Relaxed structures from a DFT study of interstitial Ru at the perfect screw dislocation in Si (Fd-3m)

They can include metastable forms and reference structures, such as a clean host or a free molecule. Learned potentials proposed many of the starting structures, and made any amorphous part.

The defect in the dipole's cell (RuSi576), relaxed in r2SCAN:
577
Lattice="20.3435 -18.8596 1.9249 19.8426 18.8596 -1.9245 0 0 15.3992" pbc="T T T"
Si 28.885 9.825 -0.949
Si 13.284 8.964 -0.695
Si 26.651 9.085 -0.724
Si 13.279 6.608 -0.626
Si 15.505 9.767 -0.552
Si 24.41 13.014 -0.571
Si 17.764 5.874 -0.458
Si 24.432 5.931 -0.523
Si 19.974 9.039 -0.491
Si 22.194 9.847 -0.53
Si 15.506 12.124 -0.522
Si 22.189 12.205 -0.482
Si 19.981 6.682 -0.446
Si 17.723 12.93 -0.446
Si 17.793 3.52 -0.316
Si 17.703 15.285 -0.317
Si 19.913 16.104 -0.293
Si 15.737 0.363 -0.026
Si 39.061 0.383 0.005
Si 19.85 18.455 -0.047
Si 13.572 -0.452 0.051
Si 5.596 0.444 0.081
Si 24.657 -3.505 0.393
Si 13.505 -2.81 0.362
Si 5.486 2.788 0.358
Si 34.48 3.448 0.373
Si 26.878 -2.687 0.537
Si 28.852 0.494 0.462
Si 11.32 -3.699 0.646
Si 32.228 2.726 0.646
Si 7.718 3.51 0.608
Si 11.306 -6.017 0.721
Si 7.71 5.884 0.702
Si 29.145 -6.663 0.834
Si 29.994 6.676 0.877
Si 30.011 9.036 0.929
Si 9.053 -6.677 1.049
Si 9.925 6.653 1.048
Si 9.926 9.018 0.966
Si 31.36 -5.882 1.168
Si 27.745 5.991 1.183
Si 12.161 9.765 1.182
Si 25.541 9.859 1.247
Si 31.358 -3.497 1.266
Si 27.681 3.662 1.315
Si 14.41 5.841 1.344
Si 25.543 12.222 1.305
Si 6.763 -2.661 1.38
Si 12.205 2.677 1.351
Si 16.633 6.641 1.441
Si 23.319 6.71 1.414
Si 16.628 8.997 1.388
Si 23.316 9.068 1.378
Si 18.847 9.804 1.433
Si 14.379 12.919 1.382
Si 4.545 -3.483 1.501
Si 33.591 -2.775 1.51
Si 14.427 3.484 1.494
Si 21.102 5.903 1.487
Si 18.841 12.159 1.473
Si 21.057 12.968 1.465
Si 10.287 -0.548 1.605
Si 18.917 2.733 1.642
Si 25.512 2.786 1.573
Si 21.127 3.546 1.622
Si 21.031 15.322 1.603
Si 23.345 -0.388 1.923
Si 33.518 -0.416 1.852
Si 2.196 0.417 1.905
Si 12.406 0.354 1.886
Si 18.991 0.383 1.906
Si 25.513 0.425 1.851
Si 35.741 0.366 1.926
Si 16.784 -0.433 1.956
Si 6.677 -0.337 2.028
Si 19.155 -16.125 2.179
Si 21.366 -15.306 2.2
Si 21.282 -3.543 2.208
Si 16.834 -2.785 2.187
Si 21.344 -12.951 2.331
Si 19.087 -6.703 2.338
Si 21.306 -5.897 2.347
Si 14.62 -3.589 2.292
Si 23.494 -2.73 2.253
Si 35.643 2.709 2.252
Si 4.36 3.575 2.283
Si 16.865 -12.227 2.37
Si 23.563 -12.148 2.406
Si 16.869 -9.866 2.423
Si 23.565 -9.79 2.439
Si 19.093 -9.061 2.38
Si 14.631 -5.944 2.422
Si 14.638 -13.04 2.465
Si 25.792 -6.626 2.511
Si 10.155 -2.77 2.514
Si 12.409 -9.091 2.626
Si 25.785 -8.982 2.575
Si 12.415 -6.741 2.632
Si 28.043 -3.487 2.58
Si 31.132 3.56 2.645
Si 28.029 -5.857 2.699
Si 8.814 2.868 2.655
Si 31.135 5.901 2.745
Si 28.778 0.541 2.921
Si 8.711 0.563 2.932
Si 28.887 9.837 2.911
Si 7.933 -5.86 3.04
Si 11.059 5.848 3.041
Si 32.507 -6.741 3.092
Si 28.897 2.866 3.125
Si 7.946 -3.492 3.157
Si 30.25 -2.756 3.217
Si 11.062 3.482 3.183
Si 13.284 6.631 3.226
Si 26.65 6.724 3.165
Si 13.279 8.992 3.155
Si 26.656 9.081 3.15
Si 24.429 5.934 3.339
Si 15.504 9.779 3.292
Si 22.191 9.84 3.317
Si 15.499 12.137 3.318
Si 24.407 13.004 3.268
Si 34.712 -3.581 3.432
Si 17.758 5.864 3.388
Si 19.976 6.675 3.401
Si 19.971 9.031 3.356
Si 22.187 12.197 3.364
Si 17.719 12.938 3.403
Si 36.928 -2.785 3.547
Si 3.396 -2.716 3.482
Si 15.566 2.695 3.476
Si 17.782 3.509 3.529
Si 24.424 3.579 3.489
Si 17.698 15.293 3.533
Si 22.225 2.765 3.58
Si 19.908 16.108 3.56
Si 3.242 -0.376 3.819
Si 36.895 -0.432 3.797
Si 26.741 -0.343 3.76
Si 15.608 0.354 3.832
Si 22.289 0.413 3.833
Si 39.094 0.386 3.839
Si 19.841 18.458 3.831
Si 13.382 -0.459 3.933
Si 20.1 -0.405 3.86
Si 5.407 0.438 3.898
Si 32.49 0.387 3.876
Si 22.493 -16.093 4.098
Si 18.022 -15.343 4.132
Si 17.953 -3.571 4.127
Si 20.163 -2.757 4.104
Si 24.635 -3.493 4.243
Si 13.492 -2.803 4.21
Si 30.388 -0.551 4.185
Si 5.474 2.796 4.207
Si 18 -12.988 4.273
Si 24.685 -12.931 4.333
Si 20.222 -12.181 4.264
Si 20.218 -9.824 4.307
Si 22.441 -9.02 4.348
Si 15.755 -6.725 4.334
Si 22.436 -6.661 4.298
Si 17.973 -5.925 4.257
Si 34.518 3.491 4.251
Si 13.533 -12.234 4.441
Si 15.756 -9.081 4.365
Si 24.659 -5.854 4.392
Si 26.853 -2.673 4.364
Si 32.292 2.704 4.432
Si 26.909 -12.15 4.505
Si 13.537 -9.883 4.505
Si 26.91 -9.796 4.516
Si 11.259 -3.524 4.461
Si 7.658 3.685 4.493
Si 11.265 -5.899 4.558
Si 7.669 6.003 4.567
Si 29.148 -6.686 4.686
Si 30.001 6.686 4.722
Si 29.14 -9.045 4.761
Si 9.93 9.021 4.817
Si 30.011 9.041 4.784
Si 9.048 -6.66 4.907
Si 9.921 6.664 4.893
Si 31.402 -6.023 5.006
Si 27.789 5.901 5.046
Si 31.416 -3.703 5.072
Si 27.795 3.529 5.148
Si 12.163 9.762 5.057
Si 25.527 9.879 5.094
Si 6.773 -2.692 5.2
Si 12.215 2.648 5.229
Si 14.409 5.828 5.19
Si 16.628 8.993 5.23
Si 23.31 9.07 5.23
Si 25.529 12.232 5.158
Si 14.385 12.907 5.24
Si 4.551 -3.499 5.339
Si 14.435 3.466 5.348
Si 21.094 5.906 5.338
Si 16.632 6.635 5.288
Si 23.31 6.714 5.267
Si 18.849 9.802 5.28
Si 18.845 12.16 5.317
Si 21.063 12.972 5.311
Si 33.598 -2.806 5.366
Si 25.568 2.789 5.402
Si 21.042 15.329 5.447
Si 8.692 0.532 5.453
Si 18.902 2.734 5.494
Si 21.109 3.551 5.479
Si 6.572 -0.369 5.733
Si 33.662 -0.445 5.696
Si 18.969 0.383 5.734
Si 25.653 0.442 5.682
Si 16.78 -0.435 5.761
Si 23.44 -0.375 5.771
Si 2.202 0.417 5.805
Si 35.83 0.363 5.771
Si 12.304 0.324 5.88
Si 19.16 -16.123 6.019
Si 21.373 -15.313 6.043
Si 16.827 -2.785 6.028
Si 14.616 -3.593 6.137
Si 21.286 -3.533 6.063
Si 23.5 -2.719 6.112
Si 35.677 2.704 6.103
Si 4.359 3.574 6.136
Si 21.349 -12.958 6.177
Si 16.88 -12.211 6.225
Si 19.097 -9.051 6.232
Si 19.091 -6.695 6.192
Si 21.311 -5.889 6.2
Si 14.659 -13.012 6.327
Si 23.569 -12.156 6.255
Si 16.876 -9.854 6.276
Si 23.563 -9.8 6.287
Si 14.632 -5.947 6.263
Si 25.791 -9.019 6.419
Si 12.408 -6.727 6.436
Si 25.785 -6.657 6.354
Si 28.008 -3.51 6.4
Si 8.821 2.754 6.361
Si 12.405 -9.084 6.45
Si 28.01 -5.875 6.54
Si 10.165 -2.88 6.507
Si 31.121 3.489 6.466
Si 31.132 5.859 6.57
Si 30.371 -0.587 6.685
Si 10.269 -0.575 6.783
Si 28.884 9.832 6.759
Si 7.916 -5.856 6.899
Si 30.259 -2.9 6.917
Si 11.041 5.842 6.885
Si 32.511 -6.748 6.983
Si 7.916 -3.492 7.035
Si 11.029 3.476 7.006
Si 26.645 6.737 6.97
Si 13.287 8.954 7.001
Si 26.651 9.085 6.975
Si 28.907 2.772 7.083
Si 13.28 6.602 7.071
Si 15.507 9.759 7.139
Si 24.408 13.018 7.126
Si 17.762 5.875 7.241
Si 24.433 5.932 7.18
Si 19.972 9.039 7.209
Si 22.191 9.848 7.169
Si 15.511 12.113 7.162
Si 22.187 12.207 7.217
Si 34.717 -3.598 7.284
Si 3.414 -2.716 7.323
Si 15.581 2.705 7.338
Si 24.45 3.577 7.32
Si 19.979 6.683 7.255
Si 17.724 12.928 7.25
Si 36.925 -2.788 7.403
Si 22.238 2.767 7.416
Si 17.79 3.521 7.388
Si 17.707 15.283 7.377
Si 19.915 16.103 7.404
Si 32.402 0.316 7.583
Si 22.277 0.414 7.647
Si 3.373 -0.373 7.68
Si 20.075 -0.404 7.693
Si 26.65 -0.375 7.707
Si 36.88 -0.439 7.678
Si 15.739 0.364 7.676
Si 39.067 0.384 7.706
Si 19.852 18.454 7.654
Si 13.573 -0.451 7.752
Si 5.597 0.444 7.781
Si 22.492 -16.09 7.955
Si 18.043 -15.338 7.981
Si 17.943 -3.565 7.975
Si 20.155 -2.754 7.952
Si 28.765 0.544 7.958
Si 18.012 -12.985 8.122
Si 20.23 -12.18 8.111
Si 22.435 -6.666 8.147
Si 17.966 -5.921 8.107
Si 24.639 -3.509 8.091
Si 13.506 -2.809 8.062
Si 5.484 2.787 8.057
Si 34.526 3.47 8.086
Si 24.687 -12.931 8.192
Si 20.221 -9.825 8.155
Si 15.751 -9.081 8.216
Si 22.442 -9.022 8.196
Si 15.746 -6.723 8.185
Si 24.658 -5.867 8.238
Si 26.858 -2.702 8.227
Si 32.308 2.644 8.232
Si 13.522 -12.227 8.292
Si 11.321 -3.697 8.347
Si 7.716 3.507 8.307
Si 26.903 -12.133 8.403
Si 13.523 -9.862 8.353
Si 26.906 -9.784 8.393
Si 11.306 -6.016 8.422
Si 7.708 5.881 8.402
Si 29.143 -6.683 8.53
Si 29.142 -9.044 8.612
Si 30.014 6.677 8.559
Si 30.021 9.037 8.629
Si 9.923 6.647 8.748
Si 9.924 9.009 8.666
Si 9.052 -6.671 8.753
Si 31.369 -5.941 8.861
Si 31.373 -3.581 8.928
Si 27.761 6.012 8.877
Si 12.163 9.742 8.883
Si 25.537 9.869 8.94
Si 27.762 3.692 8.967
Si 14.409 5.843 9.047
Si 25.54 12.23 9.001
Si 6.763 -2.658 9.079
Si 12.204 2.678 9.052
Si 16.631 6.643 9.141
Si 23.317 6.713 9.112
Si 16.626 8.998 9.087
Si 23.314 9.071 9.078
Si 18.846 9.804 9.133
Si 14.389 12.879 9.074
Si 4.544 -3.48 9.199
Si 33.593 -2.822 9.21
Si 25.575 2.798 9.247
Si 14.424 3.485 9.196
Si 21.101 5.905 9.188
Si 18.839 12.159 9.172
Si 21.056 12.969 9.165
Si 10.287 -0.546 9.304
Si 18.919 2.735 9.347
Si 21.131 3.548 9.328
Si 21.03 15.322 9.303
Si 33.49 -0.478 9.517
Si 25.5 0.436 9.549
Si 23.336 -0.381 9.624
Si 35.711 0.347 9.606
Si 2.197 0.416 9.606
Si 12.407 0.355 9.586
Si 18.992 0.386 9.615
Si 16.785 -0.431 9.661
Si 6.677 -0.335 9.728
Si 19.172 -16.123 9.87
Si 21.377 -15.306 9.895
Si 21.281 -3.54 9.91
Si 16.835 -2.783 9.889
Si 35.689 2.695 9.938
Si 21.347 -12.952 10.03
Si 19.089 -6.7 10.038
Si 21.307 -5.894 10.048
Si 14.622 -3.587 9.993
Si 23.491 -2.724 9.955
Si 4.359 3.574 9.984
Si 16.881 -12.22 10.071
Si 23.564 -12.15 10.106
Si 16.875 -9.862 10.123
Si 23.562 -9.794 10.138
Si 19.097 -9.057 10.08
Si 14.633 -5.942 10.122
Si 14.658 -13.026 10.164
Si 25.784 -6.638 10.208
Si 10.155 -2.768 10.214
Si 12.414 -9.086 10.326
Si 25.781 -8.991 10.274
Si 12.418 -6.738 10.333
Si 28.027 -3.516 10.261
Si 31.171 3.478 10.28
Si 28.019 -5.88 10.392
Si 28.787 0.573 10.448
Si 8.812 2.869 10.356
Si 31.156 5.849 10.406
Si 8.711 0.564 10.633
Si 28.887 9.85 10.599
Si 7.93 -5.851 10.739
Si 11.058 5.848 10.743
Si 32.514 -6.773 10.791
Si 30.253 -2.839 10.839
Si 28.925 2.871 10.806
Si 26.645 6.752 10.843
Si 26.654 9.101 10.84
Si 7.945 -3.486 10.857
Si 11.06 3.483 10.884
Si 13.283 6.631 10.931
Si 13.278 8.992 10.864
Si 24.435 5.939 11.033
Si 15.505 9.774 10.998
Si 22.189 9.842 11.017
Si 15.5 12.129 11.025
Si 24.406 13.005 10.968
Si 34.73 -3.634 11.111
Si 17.756 5.868 11.09
Si 19.975 6.677 11.102
Si 19.969 9.033 11.057
Si 22.186 12.198 11.065
Si 17.718 12.935 11.105
Si 36.93 -2.798 11.241
Si 3.395 -2.715 11.182
Si 15.566 2.697 11.178
Si 17.782 3.512 11.231
Si 24.467 3.584 11.171
Si 17.697 15.291 11.234
Si 22.256 2.769 11.275
Si 19.906 16.107 11.261
Si 26.778 -0.334 11.413
Si 3.243 -0.376 11.521
Si 36.877 -0.444 11.482
Si 15.608 0.356 11.534
Si 22.308 0.418 11.545
Si 39.081 0.379 11.534
Si 19.835 18.457 11.528
Si 13.382 -0.457 11.634
Si 20.114 -0.4 11.568
Si 32.5 0.309 11.568
Si 5.407 0.439 11.599
Si 30.36 -0.622 11.66
Si 22.492 -16.094 11.8
Si 18.052 -15.346 11.825
Si 17.957 -3.568 11.828
Si 20.169 -2.752 11.807
Si 24.645 -3.486 11.938
Si 13.492 -2.801 11.911
Si 5.472 2.797 11.91
Si 34.572 3.479 11.915
Si 18.008 -12.989 11.974
Si 24.684 -12.933 12.034
Si 20.227 -12.18 11.965
Si 20.221 -9.822 12.007
Si 22.443 -9.017 12.048
Si 15.758 -6.724 12.034
Si 22.439 -6.658 11.997
Si 17.976 -5.923 11.957
Si 26.867 -2.665 12.049
Si 13.54 -12.239 12.136
Si 15.759 -9.081 12.065
Si 24.662 -5.85 12.09
Si 32.379 2.658 12.068
Si 26.907 -12.154 12.205
Si 13.54 -9.885 12.203
Si 26.907 -9.801 12.216
Si 11.26 -3.521 12.16
Si 7.657 3.686 12.195
Si 11.266 -5.894 12.257
Si 7.669 6.004 12.269
Si 29.141 -6.697 12.384
Si 30.003 6.693 12.371
Si 29.136 -9.052 12.461
Si 9.928 9.025 12.519
Si 30.015 9.047 12.462
Si 9.048 -6.651 12.603
Si 9.921 6.667 12.595
Si 31.398 -6.048 12.695
Si 31.41 -3.735 12.74
Si 27.783 5.952 12.719
Si 27.826 3.602 12.821
Si 12.158 9.776 12.764
Si 25.527 9.88 12.793
Si 6.772 -2.691 12.901
Si 12.214 2.649 12.929
Si 14.409 5.83 12.894
Si 16.627 8.996 12.937
Si 23.31 9.07 12.928
Si 25.529 12.233 12.858
Si 14.384 12.902 12.95
Si 4.55 -3.498 13.039
Si 33.612 -2.899 13.036
Si 14.434 3.468 13.049
Si 21.096 5.907 13.036
Si 16.631 6.638 12.992
Si 23.312 6.714 12.962
Si 18.849 9.804 12.982
Si 18.844 12.161 13.02
Si 21.063 12.972 13.013
Si 25.606 2.805 13.099
Si 21.04 15.329 13.148
Si 8.691 0.533 13.154
Si 18.91 2.736 13.189
Si 21.12 3.552 13.17
Si 33.66 -0.573 13.375
Si 6.572 -0.368 13.433
Si 18.974 0.384 13.436
Si 25.735 0.458 13.376
Si 16.783 -0.434 13.461
Si 23.498 -0.363 13.473
Si 35.809 0.328 13.464
Si 2.197 0.416 13.505
Si 12.302 0.324 13.58
Si 19.16 -16.13 13.724
Si 21.372 -15.317 13.748
Si 16.828 -2.784 13.728
Si 14.618 -3.591 13.836
Si 21.301 -3.525 13.764
Si 23.521 -2.71 13.813
Si 35.657 2.673 13.801
Si 4.357 3.575 13.84
Si 21.348 -12.961 13.88
Si 16.882 -12.213 13.924
Si 19.101 -9.049 13.932
Si 19.097 -6.692 13.892
Si 21.317 -5.884 13.9
Si 14.662 -13.021 14.021
Si 23.568 -12.157 13.957
Si 16.879 -9.854 13.975
Si 23.563 -9.801 13.988
Si 14.634 -5.944 13.961
Si 12.409 -9.079 14.145
Si 25.79 -9.02 14.119
Si 12.41 -6.724 14.134
Si 25.783 -6.659 14.053
Si 28.002 -3.511 14.096
Si 30.157 -0.681 14.081
Si 8.822 2.755 14.062
Si 31.333 3.623 14.067
Si 28.007 -5.876 14.238
Si 10.164 -2.88 14.207
Si 31.104 5.931 14.254
Si 10.268 -0.575 14.484
Si 7.916 -5.856 14.598
Si 30.271 -2.917 14.59
Si 11.042 5.845 14.585
Si 32.501 -6.728 14.694
Si 7.916 -3.491 14.735
Ru 30.651 1.483 14.689
Si 11.03 3.478 14.706
Si 26.644 6.737 14.671
Si 28.745 2.799 14.821
Si 34.713 -3.606 14.995
Si 3.414 -2.717 15.025
Si 15.583 2.704 15.035
Si 24.453 3.576 15.013
Si 36.922 -2.792 15.106
Si 22.241 2.766 15.108
Si 32.52 0.272 15.272
Si 22.3 0.412 15.34
Si 3.372 -0.374 15.379
Si 20.09 -0.403 15.388
Si 36.873 -0.442 15.378
Si 26.731 -0.348 15.423
Si 20.16 -2.754 15.65
Si 22.488 -16.091 15.66
Si 18.027 -15.355 15.686
Si 17.947 -3.564 15.673
Si 18.002 -12.996 15.824
Si 20.222 -12.186 15.812
Si 22.439 -6.665 15.847
Si 17.968 -5.92 15.806
Si 24.689 -12.929 15.894
Si 20.219 -9.828 15.855
Si 15.754 -9.078 15.915
Si 22.441 -9.022 15.897
Si 15.748 -6.721 15.884
Si 24.662 -5.864 15.938
Si 13.526 -12.22 15.986
Si 13.525 -9.856 16.05
Si 26.904 -12.128 16.104
Si 26.909 -9.776 16.095
Si 29.146 -9.03 16.314
